- ZrSe$_2$ [Fd$\bar{3}$m, cubic]: optB86b-vdW volume 25.6 Å³/atom
- L21 Ni$_2$ZrSn(110) surface, NSP calculation: r2SCAN surface energy 1.56 J/m2
- LaPt$_3$Au$_2$ [R3m, rhombohedral]: LDA formation energy -0.66 eV/atom
- RbLiY2Ge2S6 [P21/m]: r2SCAN+rVV10 bulk modulus 27 GPa